DFT results

Within PBEsol, Hf₂AgN₃ (#166) is found to have a static εr of 33.3.
Ga₂AlLi₃S₆ (#5) was studied in PBE+D3(BJ), where its static εr equals 8.7.
Ba₂F₂BrI (#99) was studied in r2SCAN, where its static εr equals 8.8.
cubic SnSrO₃ was studied in PBE (remark: doubtful), where its static εr equals 90.5. Experiment gives SnSrO3 (Pnma) a static permittivity of 12 (ceramic).
Within PBEsol, Zn₃MgO₄ (#6) (remark: doubtful) is found to have a static εr of 8.7.
Within PBE, rock-salt BaTe (Fm-3m) is found to have a static εr of 13.2.
Within PBEsol, Zn₄Se₂TeS (#121) (remark: doubtful) is found to have a static εr of 10.5.
Within PBE, KRbGeF₆ (#156) is found to have a static εr of 8.8.